ScNiCr2O6 (R3); r2SCAN (remark: not the ground state); net magnetic moment μ: 0.70 Bohr magnetons per atom
MnCu2 (P21/m); BEEF-vdW; net magnetic moment μ: 0.00 Bohr magnetons per atom